{"formula": "Bi2OS2", "sg": "P4/nmm, tetragonal", "case": "+2% biaxial strain in the (001) plane", "xc": "rVV10", "strain energy [meV per atom]": 8.953, "average of the two in-plane principal stresses (tension taken as positive) [GPa]": 3.070}